Calculations on hexagonal Zn$_5$Sr in P6/mmm, no. 191 with r²SCAN yield a percent a-axis strain at 1% volumetric strain of 0.38 and a Δc/c$_0$ in percent at a ΔV/V$_0$ of 1% of 0.24.
With r2SCAN+SOC, we obtain for electrons in BaTiO3 in Amm2 a maximum power factor per unit relaxation time (PF/τ) for Seebeck magnitudes ≥ 100 μV/K at 300 K of 16 ×10¹⁰ W/(m K² s).
Calculations on Sr(N3)F in P21/m with r²SCAN (remark: has imaginary modes; without LO-TO splitting) yield a highest-frequency Γ mode without LO–TO splitting of 2181 cm⁻¹.
With r²SCAN, we obtain for monoclinic CdCN$_3$H$_6$I$_3$ in Cc, no. 9 a refractive index for light polarized at θ = 74° from z and φ = 0° from x of 1.785, a refractive index n$_c$ (E ∥ c) of 1.848 and a n (E ∥ b) of 1.877.
Calculations on electrons as charge carriers in orthorhombic Ag$_3$PSe$_4$ in Pmn2$_1$, no. 31 with HSE06+SOC yield a highest power factor normalised by the relaxation time at 300 K of 3.4 ×10¹⁰ W/(m K² s), a highest power factor normalised by the relaxation time at 600 K of 11 ×10¹⁰ W/(m K² s) and a highest power factor normalised by the relaxation time at 900 K of 20 ×10¹⁰ W/(m K² s).
With r2SCAN+U, we obtain for Cr(SeO3)F in P-1 (at 300 K) a phonon frequency below which 50% of the heat is carried of 66 cm⁻¹ and a phonon frequency below which 90% of the heat is carried of 229 cm⁻¹.
With r2SCAN+rVV10 and r2SCAN, we obtain for trigonal SnP$_2$O$_6$F$_2$ in P-3, no. 147 an electron polaron coupling constant α of 2.59, an electron-polaron binding energy E$_b$ of 181 meV, an electron effective mass including polaronic renormalisation of 1.2 m0, an α$_h$ of 6.90 and an average LO phonon energy of 67 meV.
With r²SCAN, we obtain for monoclinic PdEuKO$_3$ in C2/m, no. 12 (at 300 K) a median free path of the heat carriers of 31 nm, a median group velocity of heat-carrying phonons of 2.8 km/s and a median heat-carrier lifetime of 11 ps.
With r²SCAN, we obtain for monoclinic MoDyO$_4$F in P2$_1$/c, no. 14 (at 600 K) a κ$_L$ along a of 1.5 W m⁻¹ K⁻¹, a LTC along the b-axis of 1.4 W m⁻¹ K⁻¹ and a lattice thermal conductivity along the c axis of 1.6 W m⁻¹ K⁻¹.
Calculations on electrons in AgSc(SO4)2 in C2/m with r2SCAN+SOC yield a highest power factor normalised by the relaxation time at 300 K of 9.3 ×10¹⁰ W/(m K² s), a highest power factor normalised by the relaxation time at 600 K of 15 ×10¹⁰ W/(m K² s) and a highest power factor normalised by the relaxation time at 900 K of 17 ×10¹⁰ W/(m K² s).
Calculations on rhombohedral ZrCaN$_2$ in R-3m, no. 166 with r²SCAN yield an upper limit of the phonon spectrum of 631 cm⁻¹, a first moment of the normalized phonon density of states of 335 cm⁻¹, a first-moment Debye temperature of 643 K, a largest phonon band gap of 0 cm⁻¹, a ZPE of 62.3 meV/atom and a specific heat capacity at constant volume c$_V$ (T = 298 K) of 0.496 J/(g K).
With r2SCAN and r2SCAN+rVV10, we obtain for CsSbS6 in P21/c a static dielectric constant κ of 8.
Calculations on CrB-type NbB (at 300 K) with r²SCAN (remark: metallic, and in good metals electrons carry most of the heat; the lattice part leaves out scattering by electrons, so may be too high) yield an electronic contribution to the thermal conductivity at 300 K (Wiedemann–Franz law) of 76 W m⁻¹ K⁻¹, a κ$_L$ along a of 290 W m⁻¹ K⁻¹, a LTC along the b-axis of 190 W m⁻¹ K⁻¹ and a lattice thermal conductivity along the c axis of 220 W m⁻¹ K⁻¹. Measurements on it find a thermal conductivity of 15.6 W/(m K) (300 K).
With r²SCAN, we obtain for orthorhombic CoZrP in Pnma, no. 62 a first moment of the normalized phonon density of states of 246 cm⁻¹, a first-moment Debye temperature of 471 K, a largest phonon band gap of 50 cm⁻¹, a ZPE of 45.7 meV/atom and a specific heat capacity at constant volume c$_V$ (T = 298 K) of 0.364 J/(g K).
Calculations on AgInSnS4 in Imma with r²SCAN yield a hole Fröhlich mass of 0.98 m0 and an electron Fröhlich mass of 0.17 m0.
Calculations on monoclinic Sc$_2$MnCoO$_6$ in P2$_1$/c, no. 14 with r2SCAN+U and HSE06 yield a centre of the most intense infrared absorption band of 441 cm⁻¹, an I$_{IR}$ of the strongest band of 1178 km/mol, a summed IR intensity ΣI_IR of 10310 km/mol and an ω$_{LO}$,max of 757 cm⁻¹.
With r2SCAN+rVV10, we obtain for tetragonal Ba$_4$SbAsO in I4mm, no. 107 (at 300 K) a phonon thermal conductivity of 0.85 W m⁻¹ K⁻¹, a lattice thermal conductivity without isotope scattering of 0.85 W m⁻¹ K⁻¹, a lattice contribution to the thermal conductivity with 100 nm grains of 0.66 W m⁻¹ K⁻¹, a lattice contribution to the thermal diffusivity of 0.73 mm²/s, a constant-volume heat capacity of 1.16 MJ/(m³ K) and a heat-capacity-weighted phonon–phonon linewidth in per cent of frequency of 5.6.
With r²SCAN, we obtain for orthorhombic MgB$_2$C$_2$ in Cmce, no. 64 a Mg RMS displacement per axis at 0 K of 0.054 angstrom, a B RMS displacement per axis at 0 K of 0.050 angstrom and a C RMS displacement per axis at 0 K of 0.051 angstrom.
With r2SCAN+rVV10, we obtain for monoclinic SnBaTe$_2$ in P2$_1$/c, no. 14 (remark: without LO-TO splitting) a highest-frequency Γ mode without LO–TO splitting of 154 cm⁻¹.
With r2SCAN+rVV10, we obtain for orthorhombic HgLiCsS$_2$ in Cmme, no. 67 (at 300 K) a κ$_L$ along a of 1.6 W m⁻¹ K⁻¹, a LTC along the b-axis of 0.79 W m⁻¹ K⁻¹ and a lattice thermal conductivity along the c axis of 1.2 W m⁻¹ K⁻¹.
With r²SCAN, we obtain for ZnAl2S4 in Fd-3m a Zn RMS displacement per axis at 0 K of 0.045 angstrom, an Al RMS displacement per axis at 0 K of 0.051 angstrom and a S RMS displacement per axis at 0 K of 0.047 angstrom.
Calculations on electrons in Y4Te3S4 in C2/m with r2SCAN+SOC yield a S (600 K, doping 1e+18 cm⁻³) of -678 uV/K, a S (600 K, doping 1e+19 cm⁻³) of -480 uV/K, a S (600 K, doping 1e+20 cm⁻³) of -287 uV/K and a S (600 K, doping 1e+21 cm⁻³) of -94 uV/K.
Calculations on beta-Ca$_2$SiO$_4$ in P2$_1$/c, no. 14 (at 600 K) with r²SCAN yield a percentage ratio of third-order to harmonic forces under classical thermal sampling of 21, a percentage contribution of four-phonon processes to the scattering of heat-carrying phonons of 21 and a percentage contribution of tunneling to thermal conductivity of 46.
Calculations on MgCdTe2 in Pmn21 with r2SCAN and r2SCAN+rVV10 (remark: signs depend on the cell's orientation) yield an electronic contribution to the electro-optic coefficient r33 of -3.52 pm/V, an electronic contribution to the electro-optic coefficient r13 of 1.59 pm/V, an electronic contribution to the electro-optic coefficient r51 of 1.58 pm/V, an electronic contribution to the electro-optic coefficient r23 of 1.43 pm/V and an electronic contribution to the electro-optic coefficient r42 of 1.40 pm/V.
Calculations on tetragonal AlInSe$_2$ in I4/mcm, no. 140 (at 300 K) with r2SCAN+rVV10 yield a percentage ratio of third-order to harmonic forces under classical thermal sampling of 18, a percentage contribution of four-phonon processes to the scattering of heat-carrying phonons of 23 and a percentage contribution of tunneling to thermal conductivity of 6.
Calculations on monoclinic RuCoSr$_3$O$_6$ in C2/c, no. 15 with r2SCAN+U yield a vib. free energy (50 K) of 53 meV/atom, a vib. free energy (100 K) of 52 meV/atom, a vib. free energy (200 K) of 40 meV/atom, a vib. free energy (298 K) of 20 meV/atom, a vib. free energy (600 K) of -80 meV/atom and a vib. free energy (1000 K) of -269 meV/atom.
With HSE06+SOC, we obtain for electrons as charge carriers in cubic W$_2$HfO$_8$ in P2$_1$3, no. 198 a S (600 K, doping 1e+18 cm⁻³) of -761 uV/K, a S (600 K, doping 1e+19 cm⁻³) of -563 uV/K, a S (600 K, doping 1e+20 cm⁻³) of -364 uV/K and a S (600 K, doping 1e+21 cm⁻³) of -158 uV/K.
Calculations on LiYCu2P2 in P-3m1 with r2SCAN+SOC (remark: The undoped crystal's own electrons and holes change the coefficient by 10 μV/K or more up to 10²⁰ per cm³ at 300 K, up to 10²¹ at 600 K and up to 10²¹ at 900 K, and the second set's often at heavier doping and lower temperature too. Those values, of which some even have their sign reversed, hang on the overlap, and on giving electrons and holes the same relaxation time. r2SCAN can close a real gap. HSE06 gives these bands no gap) yield a n$_i$(300 K) of 2.8e+20 per cm³, a n$_i$(600 K) of 3e+20 per cm³ and a n$_i$(900 K) of 3.4e+20 per cm³.
Calculations on electrons in α-SrSiO3 in C2/c with r2SCAN+SOC yield a S (300 K, doping 1e+18 cm⁻³) of -397 uV/K, a S (300 K, doping 1e+19 cm⁻³) of -207 uV/K and a S (300 K, doping 1e+20 cm⁻³) of -65 uV/K.
With r2SCAN+U+SOC, we obtain for electrons as charge carriers in β-CoO$_2$H a S (900 K, doping 1e+18 cm⁻³) of -839 uV/K, a S (900 K, doping 1e+19 cm⁻³) of -641 uV/K, a S (900 K, doping 1e+20 cm⁻³) of -443 uV/K and a S (900 K, doping 1e+21 cm⁻³) of -251 uV/K.
With r2SCAN+rVV10, we obtain for La2Te2S in Cmc21 a mean on-site force constant Φ$_{ii}$ of La of 101 N/m, a mean on-site force constant Φ$_{ii}$ of Te of 71 N/m and a mean on-site force constant Φ$_{ii}$ of S of 104 N/m.
With r²SCAN, we obtain for trigonal TiBaTeO$_6$ in P-31c, no. 163 an average vibrational frequency of the barium atoms of 90 cm⁻¹, an average vibrational frequency of the titanium atoms of 315 cm⁻¹, an average vibrational frequency of the tellurium atoms of 246 cm⁻¹ and an average vibrational frequency of the oxygen atoms of 448 cm⁻¹.